DFT results

* Mo2N (I41/amd), (001) surface: RPBE (remark: on (001), O next to Mo, H to Mo and N) dissociative adsorption barrier of gas-phase H2O (RPBE) 0.43 eV, DFT-RPBE H2O dissociation barrier relative to the adsorbed molecule 0.74 eV, H2O dissociation TS energy (RPBE) 0.43 eV
* NiRh3Zn4 (P4/mmm), (110) facet: RPBE (remark: on (110), O next to Ni, H to Rh) dissociative adsorption barrier of gas-phase H2O (RPBE) 0.72 eV, DFT-RPBE H2O dissociation barrier relative to the adsorbed molecule 0.81 eV, H2O dissociation TS energy (RPBE) 0.719 eV
* Fe2GaNi5 (Fmmm), (110) facet: RPBE (remark: on (110), O next to Fe, H to Fe and Ni) dissociative adsorption barrier of gas-phase H2O (RPBE) 0.65 eV, DFT-RPBE H2O dissociation barrier relative to the adsorbed molecule 0.85 eV, H2O dissociation TS energy (RPBE) 0.65 eV
* CdNi6Y12 (Im-3), (110) facet: the study of a molecule's splitting in DFT (RPBE, on a path from the gas that only a learned potential relaxed) (remark: on (110)) dissociative adsorption barrier of gas-phase H2O (RPBE) 0.00 eV